PET-OMAD-S (machine-learned potential) predicts that orthorhombic Ru2WNbTa2 in Cmmm, #65 (-3% [001] uniaxial strain) has a lowest optical phonon frequency at Γ (imaginary shown as negative) of 102.1 1/cm.

DFT-LDA predicts that tetragonal SnSiO4 in I-4, #82 has a theoretical band gap Eg of 3.34 eV.